Relaxed structures from a DFT study of the reaction Si-H* + VO(OiPr)3 → Si-VO(OiPr)2* + iPrOH (ligand exchange on a hydrogen-ended surface) on Si(100)-(2×1), with one H on each dimer atom

They can include metastable forms and reference structures, such as a clean host or a free molecule. Learned potentials proposed many of the starting structures, and made any amorphous part.

A slab (C9H45O4Si56V), relaxed in r2SCAN+rVV10 with the first 32 atoms held:
115
Lattice="10.8715 0 0 0 10.8715 0 0 0 27.5" pbc="T T F"
H 0.806 0.806 6.005
H 6.239 0.804 6
H 1.912 1.912 6.005
H 7.35 1.914 6
H 3.524 3.524 6.005
H 8.957 3.522 6
H 4.63 4.63 6.005
H 10.068 4.632 6
H 0.804 6.239 6
H 6.242 6.242 6.005
H 7.348 7.348 6.005
H 1.914 7.35 6
H 3.522 8.957 6
H 8.959 8.959 6.005
H 4.632 10.068 6
H 10.066 10.066 6.005
Si 0 0 6.928
Si 5.436 0 6.928
Si 2.718 2.718 6.928
Si 8.154 2.718 6.928
Si 0 5.436 6.928
Si 5.436 5.436 6.928
Si 2.718 8.154 6.928
Si 8.154 8.154 6.928
Si 4.077 1.359 8.287
Si 9.513 1.359 8.287
Si 1.359 4.077 8.287
Si 6.795 4.077 8.287
Si 4.077 6.795 8.287
Si 9.513 6.795 8.287
Si 1.359 9.513 8.287
Si 6.795 9.513 8.287
Si 8.131 0.023 9.643
Si 5.46 2.694 9.644
Si 10.846 2.742 9.642
Si 8.176 5.412 9.644
Si 2.694 5.46 9.642
Si 0.023 8.131 9.644
Si 5.414 8.175 9.644
Si 2.742 10.848 9.643
Si 1.357 1.36 10.914
Si 4.077 4.08 10.913
Si 6.795 6.793 10.921
Si 9.512 9.513 10.918
Si 6.797 1.358 11.084
Si 9.511 4.076 11.086
Si 1.359 6.795 11.084
Si 4.079 9.512 11.083
Si 0 0.003 12.232
Si 2.715 2.722 12.224
Si 5.434 5.433 12.236
Si 8.153 8.155 12.235
Si 8.153 2.715 12.489
Si -0.001 5.435 12.484
Si 2.721 8.152 12.483
Si 5.44 10.869 12.483
Si 9.588 1.278 13.731
Si 4.001 1.44 13.707
Si 1.435 4 13.723
Si 6.714 4.147 13.73
Si 4.155 6.718 13.728
Si 9.438 6.872 13.725
Si 6.872 9.434 13.731
Si 1.287 9.59 13.718
Si 2.22 0.511 14.927
Si 0.512 2.207 14.942
Si 4.919 3.218 14.945
Si 3.223 4.928 14.943
Si 7.644 5.943 14.937
Si 10.372 8.663 14.939
Si 5.94 7.648 14.952
Si 8.662 10.359 14.952
H 2.63 0.146 16.311
H 0.145 2.581 16.342
H 5.27 2.816 16.337
H 2.84 5.302 16.338
H 8.032 5.549 16.323
H 5.558 8.023 16.342
H 10.775 8.288 16.326
H 8.283 10.735 16.342
H 8.282 2.644 17.005
H 2.516 8.688 17.125
H 6.977 3.533 17.808
H 8.974 7.221 17.761
H 3.639 7.565 17.907
C 7.914 3.001 17.971
C 2.837 8.282 18.087
H 9.424 0.691 18.263
O 6.756 0.948 18.324
H 6.609 6.355 18.256
H 8.645 3.701 18.381
O 4.414 10.059 18.357
H 1.844 10.855 18.373
H 1.993 7.756 18.54
O 7.094 8.954 18.485
C 9.036 7.603 18.782
H 9.662 8.497 18.777
C 7.714 1.831 18.916
V 6.062 10.316 18.942
C 3.312 9.402 18.996
C 9.009 1.084 19.194
C 6.72 6.721 19.279
C 7.649 7.923 19.304
C 2.228 10.421 19.297
H 9.513 6.844 19.407
H 9.742 1.755 19.645
H 5.735 6.991 19.664
H 1.401 9.942 19.825
H 8.836 0.253 19.88
H 2.62 0.351 19.924
H 7.291 2.188 19.865
H 7.121 5.914 19.896
H 3.673 8.978 19.942
H 7.716 8.311 20.329
O 6.057 10.327 20.526

A slab (C9H45O4Si56V), relaxed in r2SCAN+rVV10 with the first 32 atoms held:
115
Lattice="10.8715 0 0 0 10.8715 0 0 0 27.5" pbc="T T F"
H 0.806 0.806 6.005
H 6.239 0.804 6
H 1.912 1.912 6.005
H 7.35 1.914 6
H 3.524 3.524 6.005
H 8.957 3.522 6
H 4.63 4.63 6.005
H 10.068 4.632 6
H 0.804 6.239 6
H 6.242 6.242 6.005
H 7.348 7.348 6.005
H 1.914 7.35 6
H 3.522 8.957 6
H 8.959 8.959 6.005
H 4.632 10.068 6
H 10.066 10.066 6.005
Si 0 0 6.928
Si 5.436 0 6.928
Si 2.718 2.718 6.928
Si 8.154 2.718 6.928
Si 0 5.436 6.928
Si 5.436 5.436 6.928
Si 2.718 8.154 6.928
Si 8.154 8.154 6.928
Si 4.077 1.359 8.287
Si 9.513 1.359 8.287
Si 1.359 4.077 8.287
Si 6.795 4.077 8.287
Si 4.077 6.795 8.287
Si 9.513 6.795 8.287
Si 1.359 9.513 8.287
Si 6.795 9.513 8.287
Si 8.131 0.022 9.645
Si 5.46 2.692 9.642
Si 10.847 2.743 9.642
Si 8.176 5.416 9.644
Si 2.693 5.46 9.643
Si 0.02 8.131 9.644
Si 5.414 8.176 9.644
Si 2.745 10.847 9.641
Si 1.363 1.359 10.908
Si 4.076 4.075 10.911
Si 6.796 6.798 10.923
Si 9.509 9.509 10.923
Si 6.794 1.355 11.085
Si 9.51 4.08 11.082
Si 1.356 6.796 11.084
Si 4.081 9.513 11.085
Si 2.716 2.719 12.226
Si 5.435 5.43 12.227
Si 0.009 10.87 12.221
Si 8.146 8.16 12.251
Si 8.153 2.718 12.479
Si 10.867 5.439 12.486
Si 2.72 8.153 12.48
Si 5.439 10.868 12.493
Si 9.596 1.28 13.703
Si 3.998 1.438 13.717
Si 1.432 4.001 13.72
Si 6.715 4.147 13.723
Si 4.155 6.716 13.712
Si 9.433 6.872 13.737
Si 1.288 9.59 13.721
Si 6.868 9.441 13.759
Si 2.212 0.512 14.937
Si 0.504 2.209 14.934
Si 4.918 3.226 14.939
Si 3.221 4.932 14.933
Si 7.636 5.937 14.946
Si 10.368 8.669 14.941
Si 8.676 10.382 14.946
Si 5.927 7.638 14.956
H 2.605 0.144 16.327
H 0.118 2.584 16.329
H 5.271 2.846 16.336
H 2.842 5.305 16.329
H 8.01 5.532 16.337
H 5.498 7.973 16.339
H 10.761 8.296 16.335
H 8.358 10.825 16.327
H 2.394 8.614 17.222
H 7.322 2.785 17.484
H 8.637 7.615 17.517
H 3.527 7.395 17.827
O 6.567 0.966 17.902
O 7.301 9.071 17.894
C 2.813 8.163 18.125
O 4.533 9.81 18.191
H 9.167 1.319 18.266
C 7.184 2.162 18.378
C 8.195 8.086 18.405
H 6.635 6.608 18.568
H 9.823 9.485 18.609
V 6.192 10.259 18.593
H 2.074 10.797 18.56
H 2.002 7.688 18.683
H 5.289 3.062 18.877
C 8.541 1.851 18.984
C 3.488 9.225 18.974
C 7.423 7.041 19.188
C 9.296 8.746 19.215
H 9.049 2.776 19.265
C 6.253 2.866 19.348
C 2.534 10.315 19.425
H 8.09 6.238 19.51
H 10.018 7.997 19.551
H 6.684 3.818 19.665
H 8.423 1.234 19.878
H 3.944 8.758 19.856
H 3.064 0.199 20.006
H 1.743 9.89 20.047
H 6.97 7.493 20.074
H 8.873 9.241 20.092
H 6.096 2.243 20.231
O 6.356 10.262 20.17

A slab (C9H45O4Si56V), relaxed in r2SCAN+rVV10 with the first 32 atoms held:
115
Lattice="10.8715 0 0 0 10.8715 0 0 0 27.5" pbc="T T F"
H 0.806 0.806 6.005
H 6.239 0.804 6
H 1.912 1.912 6.005
H 7.35 1.914 6
H 3.524 3.524 6.005
H 8.957 3.522 6
H 4.63 4.63 6.005
H 10.068 4.632 6
H 0.804 6.239 6
H 6.242 6.242 6.005
H 7.348 7.348 6.005
H 1.914 7.35 6
H 3.522 8.957 6
H 8.959 8.959 6.005
H 4.632 10.068 6
H 10.066 10.066 6.005
Si 0 0 6.928
Si 5.436 0 6.928
Si 2.718 2.718 6.928
Si 8.154 2.718 6.928
Si 0 5.436 6.928
Si 5.436 5.436 6.928
Si 2.718 8.154 6.928
Si 8.154 8.154 6.928
Si 4.077 1.359 8.287
Si 9.513 1.359 8.287
Si 1.359 4.077 8.287
Si 6.795 4.077 8.287
Si 4.077 6.795 8.287
Si 9.513 6.795 8.287
Si 1.359 9.513 8.287
Si 6.795 9.513 8.287
Si 8.132 0.022 9.644
Si 5.46 2.695 9.644
Si 10.849 2.74 9.644
Si 8.178 5.41 9.643
Si 2.693 5.46 9.642
Si 0.023 8.131 9.645
Si 5.412 8.178 9.641
Si 2.74 10.85 9.644
Si 1.358 1.359 10.921
Si 4.074 4.078 10.915
Si 6.795 6.795 10.911
Si 9.515 9.513 10.921
Si 6.799 1.36 11.084
Si 9.512 4.073 11.085
Si 1.356 6.792 11.085
Si 4.078 9.515 11.082
Si 10.87 0.002 12.241
Si 2.716 2.721 12.234
Si 5.435 5.439 12.224
Si 8.153 8.149 12.23
Si 5.44 0.002 12.481
Si 8.159 2.714 12.492
Si 10.87 5.429 12.488
Si 2.717 8.155 12.479
Si 9.591 1.278 13.745
Si 4.009 1.442 13.718
Si 1.429 3.993 13.735
Si 6.718 4.158 13.714
Si 4.149 6.72 13.715
Si 9.434 6.866 13.725
Si 6.874 9.436 13.718
Si 1.288 9.588 13.726
Si 2.229 0.506 14.937
Si 4.928 3.241 14.932
Si 3.221 4.934 14.937
Si 7.634 5.947 14.938
Si 5.936 7.651 14.933
Si 10.368 8.654 14.938
Si 8.66 10.351 14.949
Si 0.514 2.199 14.966
H 2.65 0.125 16.318
H 5.322 2.897 16.324
H 2.853 5.315 16.335
H 7.984 5.564 16.336
H 5.554 8.027 16.329
H 10.751 8.263 16.328
H 8.271 10.696 16.342
H 0.148 2.563 16.364
H 10.373 5.229 16.872
H 5.261 0.625 17.108
O 6.933 1.495 17.814
H 0.919 10.206 17.829
C 10.607 5.198 17.938
C 5.73 0.776 18.09
H 0.55 4.486 18.092
H 6.767 9.753 18.091
O 8.907 3.55 18.216
H 0.074 6.189 18.248
O 9.648 0.774 18.448
H 4.591 2.566 18.499
H 9.632 9.007 18.495
H 1.367 0.84 18.644
H 8.587 5.518 18.591
V 8.364 1.956 18.738
C 9.388 4.784 18.745
C 6.048 10.297 18.705
H 5.139 9.696 18.785
C 0.936 10.721 18.792
C 4.816 1.608 18.969
H 3.878 1.076 19.141
C 10.4 10.828 19.345
C 9.728 9.474 19.479
H 1.575 10.157 19.476
H 6.464 10.431 19.706
H 5.294 1.792 19.933
H 8.735 9.577 19.917
H 10.322 8.819 20.119
C 9.688 4.676 20.227
H 10.417 0.454 20.323
O 8.06 1.917 20.293
H 10.484 3.947 20.399
H 10.018 5.644 20.61
H 8.808 4.36 20.787

A slab (C9H45O4Si56V), relaxed in r2SCAN+rVV10 with the first 32 atoms held:
115
Lattice="10.8715 0 0 0 10.8715 0 0 0 27.5" pbc="T T F"
H 0.806 0.806 6.006
H 6.239 0.804 6
H 1.912 1.912 6.006
H 7.35 1.914 6
H 3.524 3.524 6.006
H 8.957 3.522 6
H 4.63 4.63 6.006
H 10.068 4.632 6
H 0.804 6.239 6
H 6.242 6.242 6.006
H 7.348 7.348 6.006
H 1.914 7.35 6
H 3.522 8.957 6
H 8.959 8.959 6.006
H 4.632 10.068 6
H 10.066 10.066 6.006
Si 0 0 6.928
Si 5.436 0 6.928
Si 2.718 2.718 6.928
Si 8.154 2.718 6.928
Si 0 5.436 6.928
Si 5.436 5.436 6.928
Si 2.718 8.154 6.928
Si 8.154 8.154 6.928
Si 4.077 1.359 8.287
Si 9.513 1.359 8.287
Si 1.359 4.077 8.287
Si 6.795 4.077 8.287
Si 4.077 6.795 8.287
Si 9.513 6.795 8.287
Si 1.359 9.513 8.287
Si 6.795 9.513 8.287
Si 8.128 0.025 9.645
Si 5.46 2.693 9.644
Si 10.849 2.741 9.643
Si 8.177 5.414 9.643
Si 2.696 5.456 9.644
Si 0.02 8.132 9.644
Si 5.414 8.179 9.642
Si 2.744 10.849 9.643
Si 1.363 1.362 10.916
Si 4.078 4.071 10.919
Si 6.796 6.799 10.916
Si 9.507 9.514 10.919
Si 6.793 1.358 11.091
Si 9.509 4.072 11.082
Si 1.357 6.793 11.079
Si 4.086 9.52 11.084
Si 10.87 0.005 12.223
Si 2.725 2.709 12.242
Si 5.44 5.434 12.225
Si 8.144 8.161 12.241
Si 5.439 0.004 12.504
Si 8.152 2.717 12.491
Si 10.867 5.43 12.477
Si 2.722 8.156 12.465
Si 9.591 1.281 13.727
Si 1.431 3.999 13.718
Si 6.716 4.156 13.728
Si 4.149 6.72 13.702
Si 9.434 6.865 13.716
Si 1.288 9.588 13.698
Si 4.006 1.435 13.753
Si 6.869 9.441 13.753
Si 2.206 0.491 14.939
Si 0.514 2.205 14.939
Si 4.917 3.25 14.945
Si 3.214 4.943 14.927
Si 7.639 5.953 14.941
Si 5.923 7.644 14.94
Si 10.386 8.646 14.918
Si 8.691 10.348 14.941
H 2.541 0.077 16.33
H 0.149 2.588 16.338
H 5.288 2.944 16.349
H 2.838 5.33 16.322
H 8.024 5.594 16.342
H 5.502 7.983 16.329
H 10.782 8.266 16.308
H 8.392 10.714 16.351
O 5.442 0.053 16.889
H 8.75 3.318 17.2
H 7.431 8.813 17.402
O 7.315 1.934 17.471
H 3.324 1.985 17.53
V 6.272 0.651 18.108
C 8.258 2.83 18.053
H 9.766 1.299 18.239
H 6.774 4.378 18.263
C 3.211 2.389 18.538
C 7.508 8.896 18.494
H 9.632 9.263 18.455
H 3.287 10.484 18.511
H 3.713 3.356 18.584
H 9.188 7.559 18.622
H 2.146 2.537 18.73
H 6.65 6.955 18.847
H 5.47 8.274 18.815
C 9.299 2.069 18.855
C 7.529 3.879 18.873
C 8.927 8.576 18.923
O 7.234 10.25 18.856
C 6.474 7.993 19.137
H 10.075 2.753 19.203
H 8.233 4.631 19.238
O 5.209 1.301 19.353
C 3.152 0.052 19.502
C 3.8 1.424 19.551
H 2.081 0.131 19.702
H 8.844 1.587 19.723
H 7.033 3.419 19.73
H 9.022 8.659 20.008
H 6.531 8.069 20.225
H 3.599 10.262 20.245
H 3.692 1.844 20.559

A slab (C6H37O3Si56V), relaxed in r2SCAN+rVV10 with the first 32 atoms held:
103
Lattice="10.8715 0 0 0 10.8715 0 0 0 27.5" pbc="T T F"
H 0.806 0.806 6.005
H 6.239 0.804 6
H 1.912 1.912 6.005
H 7.35 1.914 6
H 3.524 3.524 6.005
H 8.957 3.522 6
H 4.63 4.63 6.005
H 10.068 4.632 6
H 0.804 6.239 6
H 6.242 6.242 6.005
H 7.348 7.348 6.005
H 1.914 7.35 6
H 3.522 8.957 6
H 8.959 8.959 6.005
H 4.632 10.068 6
H 10.066 10.066 6.005
Si 0 0 6.928
Si 5.436 0 6.928
Si 2.718 2.718 6.928
Si 8.154 2.718 6.928
Si 0 5.436 6.928
Si 5.436 5.436 6.928
Si 2.718 8.154 6.928
Si 8.154 8.154 6.928
Si 4.077 1.359 8.287
Si 9.513 1.359 8.287
Si 1.359 4.077 8.287
Si 6.795 4.077 8.287
Si 4.077 6.795 8.287
Si 9.513 6.795 8.287
Si 1.359 9.513 8.287
Si 6.795 9.513 8.287
Si 8.129 0.024 9.643
Si 5.459 2.694 9.643
Si 10.847 2.742 9.644
Si 8.176 5.413 9.645
Si 2.695 5.459 9.643
Si 0.022 8.13 9.642
Si 5.413 8.176 9.646
Si 2.744 10.848 9.641
Si 1.364 1.359 10.911
Si 4.08 4.079 10.917
Si 6.796 6.795 10.922
Si 9.512 9.512 10.914
Si 6.794 1.36 11.084
Si 9.507 4.075 11.087
Si 1.357 6.795 11.082
Si 4.078 9.514 11.085
Si 0.002 0.001 12.22
Si 2.717 2.721 12.229
Si 5.441 5.431 12.237
Si 8.155 8.159 12.238
Si 5.437 0.002 12.488
Si 8.15 2.713 12.492
Si 10.865 5.44 12.482
Si 2.715 8.155 12.482
Si 9.585 1.264 13.711
Si 4 1.441 13.724
Si 1.428 4.003 13.716
Si 6.717 4.147 13.74
Si 4.153 6.721 13.719
Si 9.434 6.874 13.731
Si 6.877 9.445 13.732
Si 1.271 9.585 13.718
Si 2.2 0.51 14.92
Si 0.495 2.21 14.925
Si 4.911 3.238 14.947
Si 3.212 4.937 14.932
Si 7.648 5.939 14.949
Si 5.949 7.644 14.933
Si 10.353 8.668 14.954
Si 8.653 10.382 14.98
H 2.572 0.125 16.315
H 0.13 2.587 16.324
H 2.834 5.315 16.328
H 8.02 5.576 16.348
H 5.581 8.008 16.331
H 10.757 8.281 16.34
H 5.247 2.884 16.353
O 7.771 1.962 16.803
H 4.833 0.398 16.978
V 8.024 0.455 17.22
O 6.566 10.557 17.809
H 4.436 8.977 17.852
C 5.208 0.122 17.972
H 1.121 0.528 18.064
O 9.383 0.321 18.31
H 10.201 2.197 18.446
H 5.791 2.137 18.492
C 4.402 9.834 18.523
H 3.36 10.136 18.646
C 5.167 1.334 18.884
C 10.202 1.259 19.013
H 4.142 1.702 18.959
C 0.736 0.695 19.071
H 4.796 9.535 19.496
H 1.399 1.392 19.586
H 0.74 10.616 19.609
H 5.516 1.062 19.883
H 8.584 1.88 20.296
C 9.598 1.488 20.386
H 9.564 0.551 20.944
H 10.197 2.209 20.945

A slab (C6H37O3Si56V), relaxed in r2SCAN+rVV10 with the first 32 atoms held:
103
Lattice="10.8715 0 0 0 10.8715 0 0 0 27.5" pbc="T T F"
H 0.806 0.806 6.005
H 6.239 0.804 6
H 1.912 1.912 6.005
H 7.35 1.914 6
H 3.524 3.524 6.005
H 8.957 3.522 6
H 4.63 4.63 6.005
H 10.068 4.632 6
H 0.804 6.239 6
H 6.242 6.242 6.005
H 7.348 7.348 6.005
H 1.914 7.35 6
H 3.522 8.957 6
H 8.959 8.959 6.005
H 4.632 10.068 6
H 10.066 10.066 6.005
Si 0 0 6.928
Si 5.436 0 6.928
Si 2.718 2.718 6.928
Si 8.154 2.718 6.928
Si 0 5.436 6.928
Si 5.436 5.436 6.928
Si 2.718 8.154 6.928
Si 8.154 8.154 6.928
Si 4.077 1.359 8.287
Si 9.513 1.359 8.287
Si 1.359 4.077 8.287
Si 6.795 4.077 8.287
Si 4.077 6.795 8.287
Si 9.513 6.795 8.287
Si 1.359 9.513 8.287
Si 6.795 9.513 8.287
Si 8.129 0.023 9.644
Si 5.459 2.694 9.642
Si 10.848 2.742 9.644
Si 8.176 5.413 9.644
Si 2.695 5.459 9.644
Si 0.023 8.131 9.642
Si 5.413 8.177 9.645
Si 2.744 10.847 9.641
Si 1.365 1.359 10.912
Si 4.08 4.078 10.917
Si 6.795 6.795 10.921
Si 9.512 9.512 10.915
Si 6.792 1.359 11.084
Si 9.509 4.075 11.086
Si 1.358 6.797 11.083
Si 4.076 9.513 11.086
Si 0.004 0.001 12.221
Si 2.719 2.719 12.23
Si 5.44 5.432 12.236
Si 8.155 8.157 12.236
Si 5.434 0.002 12.489
Si 8.15 2.714 12.487
Si 10.867 5.441 12.481
Si 2.715 8.156 12.486
Si 9.583 1.265 13.708
Si 3.999 1.439 13.731
Si 1.431 4.004 13.714
Si 6.72 4.149 13.734
Si 4.153 6.719 13.721
Si 9.434 6.874 13.729
Si 6.873 9.441 13.729
Si 1.271 9.589 13.723
Si 2.192 0.516 14.932
Si 0.488 2.219 14.923
Si 4.921 3.235 14.946
Si 3.216 4.933 14.936
Si 7.65 5.937 14.948
Si 5.95 7.641 14.935
Si 10.349 8.67 14.95
Si 8.647 10.381 14.971
H 2.551 0.141 16.336
H 0.117 2.609 16.315
H 5.277 2.877 16.348
H 2.836 5.31 16.332
H 8.024 5.568 16.346
H 5.583 8.006 16.333
H 10.746 8.287 16.339
O 7.954 1.935 16.896
H 4.916 0.445 16.997
V 8.11 0.398 17.252
O 6.623 10.56 17.842
H 0.521 0.758 17.851
H 4.465 9.03 17.862
C 5.275 0.158 17.994
O 9.525 0.024 18.204
H 5.897 2.159 18.52
C 4.436 9.888 18.532
H 9.917 2.631 18.564
H 3.398 10.209 18.634
C 10.717 0.632 18.707
C 5.255 1.368 18.908
H 4.237 1.757 18.983
H 0.674 9.583 19.236
C 10.399 1.989 19.302
H 4.805 9.58 19.513
H 0.446 2.473 19.638
C 0.465 10.545 19.706
H 5.596 1.088 19.908
H 1.399 0.085 20.092
H 9.732 1.876 20.159
H 10.655 10.384 20.543

A slab (C6H37O3Si56V), relaxed in r2SCAN+rVV10 with the first 32 atoms held:
103
Lattice="10.8715 0 0 0 10.8715 0 0 0 27.5" pbc="T T F"
H 0.806 0.806 6.005
H 6.239 0.804 6
H 1.912 1.912 6.005
H 7.35 1.914 6
H 3.524 3.524 6.005
H 8.957 3.522 6
H 4.63 4.63 6.005
H 10.068 4.632 6
H 0.804 6.239 6
H 6.242 6.242 6.005
H 7.348 7.348 6.005
H 1.914 7.35 6
H 3.522 8.957 6
H 8.959 8.959 6.005
H 4.632 10.068 6
H 10.066 10.066 6.005
Si 0 0 6.928
Si 5.436 0 6.928
Si 2.718 2.718 6.928
Si 8.154 2.718 6.928
Si 0 5.436 6.928
Si 5.436 5.436 6.928
Si 2.718 8.154 6.928
Si 8.154 8.154 6.928
Si 4.077 1.359 8.287
Si 9.513 1.359 8.287
Si 1.359 4.077 8.287
Si 6.795 4.077 8.287
Si 4.077 6.795 8.287
Si 9.513 6.795 8.287
Si 1.359 9.513 8.287
Si 6.795 9.513 8.287
Si 8.129 0.024 9.643
Si 5.459 2.694 9.642
Si 10.848 2.742 9.644
Si 8.176 5.413 9.645
Si 2.695 5.459 9.643
Si 0.022 8.131 9.641
Si 5.413 8.176 9.646
Si 2.744 10.848 9.642
Si 1.362 1.359 10.913
Si 4.08 4.078 10.916
Si 6.796 6.796 10.922
Si 9.511 9.512 10.914
Si 6.793 1.359 11.084
Si 9.508 4.075 11.087
Si 1.358 6.796 11.081
Si 4.078 9.514 11.087
Si 10.87 0 12.222
Si 2.718 2.72 12.228
Si 5.439 5.432 12.236
Si 8.155 8.159 12.238
Si 5.438 0.001 12.491
Si 8.149 2.712 12.49
Si 10.866 5.442 12.48
Si 2.715 8.155 12.483
Si 9.58 1.264 13.714
Si 3.999 1.44 13.726
Si 1.43 4.005 13.712
Si 6.717 4.147 13.735
Si 4.153 6.721 13.719
Si 9.435 6.875 13.73
Si 6.88 9.445 13.736
Si 1.269 9.586 13.718
Si 2.193 0.513 14.92
Si 0.492 2.215 14.918
Si 4.915 3.237 14.945
Si 3.214 4.936 14.933
Si 7.65 5.936 14.946
Si 5.952 7.641 14.932
Si 10.353 8.668 14.955
Si 8.653 10.383 14.991
H 2.552 0.13 16.318
H 0.123 2.595 16.315
H 5.262 2.883 16.349
H 2.833 5.312 16.329
H 8.023 5.568 16.344
H 5.587 7.999 16.333
H 10.758 8.278 16.339
H 4.776 0.384 16.924
O 7.797 1.914 16.901
V 7.995 0.383 17.258
H 4.344 8.959 17.772
O 6.491 10.515 17.758
C 5.14 0.093 17.917
H 0.963 0.875 18.012
O 9.286 0.092 18.393
H 10.068 2.683 18.433
H 5.737 2.097 18.463
C 4.318 9.809 18.452
H 3.28 10.121 18.573
C 5.104 1.295 18.843
H 4.082 1.671 18.919
H 0.839 10.197 18.864
C 0.707 0.403 18.963
C 10.144 0.728 19.336
C 9.874 2.217 19.401
H 4.704 9.494 19.424
H 1.388 0.773 19.732
H 8.836 2.415 19.671
H 5.446 1.01 19.841
H 10.522 2.68 20.147
H 9.909 0.267 20.304

A slab (C6H37O3Si56V), relaxed in r2SCAN+rVV10 with the first 32 atoms held:
103
Lattice="10.8715 0 0 0 10.8715 0 0 0 27.5" pbc="T T F"
H 0.806 0.806 6.006
H 6.239 0.804 6
H 1.912 1.912 6.006
H 7.35 1.914 6
H 3.524 3.524 6.006
H 8.957 3.522 6
H 4.63 4.63 6.006
H 10.068 4.632 6
H 0.804 6.239 6
H 6.242 6.242 6.006
H 7.348 7.348 6.006
H 1.914 7.35 6
H 3.522 8.957 6
H 8.959 8.959 6.006
H 4.632 10.068 6
H 10.066 10.066 6.006
Si 0 0 6.928
Si 5.436 0 6.928
Si 2.718 2.718 6.928
Si 8.154 2.718 6.928
Si 0 5.436 6.928
Si 5.436 5.436 6.928
Si 2.718 8.154 6.928
Si 8.154 8.154 6.928
Si 4.077 1.359 8.287
Si 9.513 1.359 8.287
Si 1.359 4.077 8.287
Si 6.795 4.077 8.287
Si 4.077 6.795 8.287
Si 9.513 6.795 8.287
Si 1.359 9.513 8.287
Si 6.795 9.513 8.287
Si 8.131 0.023 9.646
Si 5.46 2.693 9.643
Si 10.85 2.741 9.643
Si 8.179 5.41 9.642
Si 2.694 5.46 9.644
Si 0.021 8.133 9.645
Si 5.413 8.179 9.641
Si 2.741 10.849 9.644
Si 1.357 1.358 10.92
Si 4.077 4.075 10.914
Si 6.795 6.795 10.909
Si 9.511 9.514 10.924
Si 6.796 1.359 11.087
Si 9.513 4.074 11.083
Si 1.357 6.797 11.084
Si 4.08 9.516 11.083
Si 10.867 0.005 12.242
Si 2.719 2.717 12.233
Si 5.436 5.438 12.221
Si 8.149 8.149 12.231
Si 8.155 2.717 12.489
Si 10.868 5.436 12.483
Si 2.719 8.159 12.48
Si 5.44 10.87 12.491
Si 9.58 1.28 13.743
Si 4.005 1.439 13.73
Si 1.433 4.001 13.72
Si 6.723 4.165 13.715
Si 4.155 6.722 13.711
Si 9.43 6.868 13.724
Si 6.874 9.43 13.728
Si 1.285 9.591 13.725
Si 2.209 0.515 14.943
Si 0.502 2.219 14.948
Si 4.93 3.246 14.927
Si 3.222 4.938 14.931
Si 5.938 7.642 14.942
Si 10.36 8.664 14.928
Si 7.644 5.945 14.952
Si 8.649 10.363 14.97
H 2.596 0.138 16.339
H 0.132 2.612 16.339
H 5.321 2.902 16.323
H 2.85 5.314 16.329
H 8.019 5.557 16.343
H 5.528 8.001 16.329
H 10.753 8.269 16.315
H 4.869 0.834 17.221
V 8.214 10.56 17.413
H 0.66 10.267 17.633
O 6.83 0.714 17.702
O 7.955 9.023 17.704
O 9.743 0.284 18.022
H 5.3 9.389 18.02
C 5.466 0.672 18.128
H 1.035 1.713 18.42
C 0.112 10.636 18.511
H 5.537 2.767 18.64
C 5.112 10.198 18.726
H 10.182 8.687 18.985
H 4.054 10.184 18.995
C 0.882 0.909 19.14
C 5.241 1.821 19.092
H 4.186 1.88 19.364
H 1.857 0.557 19.483
C 10.743 9.486 19.469
H 5.703 10.011 19.626
H 0.827 9.084 19.811
H 0.335 1.306 19.998
H 5.828 1.67 20
H 10.181 9.832 20.339

A slab (C6H37O3Si56V), relaxed in r2SCAN+rVV10 with the first 32 atoms held:
103
Lattice="10.8715 0 0 0 10.8715 0 0 0 27.5" pbc="T T F"
H 0.806 0.806 6.006
H 6.239 0.804 6
H 1.912 1.912 6.006
H 7.35 1.914 6
H 3.524 3.524 6.006
H 8.957 3.522 6
H 4.63 4.63 6.006
H 10.068 4.632 6
H 0.804 6.239 6
H 6.242 6.242 6.006
H 7.348 7.348 6.006
H 1.914 7.35 6
H 3.522 8.957 6
H 8.959 8.959 6.006
H 4.632 10.068 6
H 10.066 10.066 6.006
Si 0 0 6.928
Si 5.436 0 6.928
Si 2.718 2.718 6.928
Si 8.154 2.718 6.928
Si 0 5.436 6.928
Si 5.436 5.436 6.928
Si 2.718 8.154 6.928
Si 8.154 8.154 6.928
Si 4.077 1.359 8.287
Si 9.513 1.359 8.287
Si 1.359 4.077 8.287
Si 6.795 4.077 8.287
Si 4.077 6.795 8.287
Si 9.513 6.795 8.287
Si 1.359 9.513 8.287
Si 6.795 9.513 8.287
Si 8.129 0.023 9.645
Si 5.46 2.694 9.645
Si 10.851 2.742 9.643
Si 8.18 5.409 9.643
Si 2.694 5.458 9.644
Si 0.022 8.133 9.645
Si 5.414 8.179 9.64
Si 2.74 10.85 9.646
Si 1.358 1.362 10.921
Si 4.075 4.074 10.918
Si 6.797 6.795 10.908
Si 9.511 9.515 10.921
Si 6.795 1.359 11.088
Si 9.516 4.073 11.086
Si 1.358 6.795 11.083
Si 4.083 9.516 11.082
Si 10.859 0.013 12.237
Si 2.721 2.714 12.241
Si 5.435 5.441 12.221
Si 8.154 8.148 12.229
Si 8.158 2.714 12.49
Si 0.003 5.433 12.486
Si 2.722 8.157 12.475
Si 5.44 10.87 12.493
Si 4.007 1.434 13.741
Si 1.435 3.996 13.731
Si 6.723 4.163 13.707
Si 4.153 6.72 13.717
Si 9.439 6.871 13.724
Si 6.884 9.434 13.724
Si 1.288 9.601 13.702
Si 9.579 1.281 13.755
Si 2.2 0.511 14.943
Si 4.942 3.239 14.932
Si 3.228 4.931 14.939
Si 7.646 5.944 14.94
Si 5.943 7.645 14.933
Si 10.373 8.676 14.912
Si 0.501 2.217 14.962
Si 8.649 10.364 14.984
H 2.549 0.108 16.338
H 5.363 2.892 16.319
H 2.861 5.313 16.337
H 8.014 5.549 16.334
H 5.554 8.013 16.327
H 10.809 8.29 16.288
H 0.142 2.598 16.359
H 4.737 10.392 17.048
V 8.121 10.411 17.431
O 6.533 0.241 17.686
H 9.523 7.153 17.772
H 4.417 1.833 17.884
O 8.27 8.732 17.86
O 9.285 0.462 17.987
C 5.2 10.693 17.997
H 5.763 8.665 18.519
C 4.447 0.999 18.584
C 9.058 7.765 18.555
H 7.346 6.467 18.743
H 3.421 0.707 18.817
H 10.765 9.071 18.752
C 5.22 9.507 18.945
H 4.199 9.189 19.159
C 8.122 6.899 19.376
C 10.133 8.442 19.378
H 4.934 1.332 19.503
H 8.68 6.086 19.841
H 10.756 7.689 19.863
H 5.698 9.793 19.886
H 9.681 9.072 20.148
H 7.647 7.49 20.162
